{"formula": "rock-salt NaBr(110) slab", "sg": "Fm3̄m", "case": "4.2 Å thick layer", "xc": "GGA-PBE", "remark": "doubtful: it includes the strain energy of another functional's geometry", "surface formation energy [J/m2]": 0.2, "experiment": "NaBr (Fm-3m): surface energy = 0.178 J/m² ((001) face, extrapolated to 0 K, cleavage or contact angle)"}
{"formula": "Co₃S₄ (cobalt sulfide)", "sg": "I4₁/amd", "case": "substitutional Ga on the Co site (4-fold site), on 1 of 12 sublattice sites", "xc": "GGA-PBE", "density of states within about 0.4 eV of the Fermi energy [states/eV per atom]": 0.592, "spin polarization around the Fermi energy [%]": -9.91, "cell spin magnetic moment [μ_B]": 1.465, "largest local spin magnetic moment μ_spin [μ_B]": 0.730}
{"formula": "GaCsS₂-mC16(001) slab", "sg": "C2/c", "case": "5.5 Å thick layer", "xc": "GGA-PBE", "VBM depth below vacuum [eV]": 5.0}
{"formula": "PbCdTe₂ (lead cadmium telluride)", "sg": "R3m", "xc": "MACE-MPA-0+D3(BJ) (machine-learned potential)", "remark": "doubtful: it relaxed to a cell whose proportions differ from the given one's by over 8%", "Voigt–Reuss–Hill shear modulus [GPa]": 6.12, "Hill-averaged Young's modulus [GPa]": 16.88, "elastic stiffness c11 [GPa]": 41.20, "elastic stiffness c12 [GPa]": 21.79, "elastic stiffness c13 [GPa]": 12.01, "elastic stiffness c33 [GPa]": 36.59}
{"formula": "SbBiSeTe₂", "sg": "R3m", "case": "nanosheet, 2 layers thick", "xc": "HSE06@PBE", "calculated VBM–CBM gap [eV]": 0.7}
{"formula": "CaFe₂P₂ (calcium iron phosphide)", "case": "thin film exposing the (101) face, approximately 7 Å thick, with As on the outermost P sites", "xc": "GGA-PBE", "net magnetization [μB per atom]": 0.3}
{"formula": "Na₃BiO₄ (sodium bismuth oxide)", "sg": "P2/c", "case": "substitutional Li on the Na site (site 3 of 3), on 1 of 12 sublattice sites", "xc": "r²SCAN", "a-axis lattice constant [Å]": 5.796, "lattice parameter b [Å]": 6.648, "unit cell dimension c [Å]": 5.645, "mean distance between the dopant and its 6 nearest neighbours [Å]": 2.349, "change in average atomic volume [%]": -1.571}
{"formula": "ZnSiCS(112̄0) slab", "sg": "R3m", "case": "8.2 Å thick layer", "xc": "GGA-PBEsol", "electron affinity (EA) [eV]": 4.1}
{"formula": "K2TaAsO6", "sg": "Fm-3m", "xc": "r²SCAN", "heat of formation [eV per atom]": -2.2}
{"formula": "Si3Ge3N8", "sg": "R-3m", "xc": "rev-vdW-DF2", "remark": "doubtful: it includes the strain energy of another functional's geometry", "alloy formation enthalpy from the Fd3̄m parent compounds Si₃N₄ and Ge₃N₄ [meV per atom]": -25.12}
{"formula": "NaBiSeTe", "sg": "R3m", "case": "neutral Na vacancy, 28-atom cell, from the pure elements", "xc": "GGA-PBE", "ΔE_f [eV]": 2.5}
{"formula": "vacancy-ordered double perovskite PbCs₂Cl₆(111) slab", "case": "18.8 Å thick layer", "xc": "GGA-PBE", "electron affinity (EA) [eV]": 5.5}